Simulation summary

Calculations on V2NbHfC4 in Pmm2, orthorhombic with PET-OMAD-S (machine-learned potential) yield a shear modulus (Hill average) of 158.2 GPa, a Young's modulus (Hill average) of 396.2 GPa, a Poisson's ratio (Hill average) of 0.253, a longitudinal speed of sound in a polycrystal of 7.466 km/s, a transverse speed of sound in a polycrystal of 4.296 km/s and an elastic Debye temperature of 654.8 K.

Calculations on TaRuFe4 in F-43m with TPSS (remark: doubtful: it includes the strain energy of another functional's geometry) yield a formation energy of -0.07 eV/atom.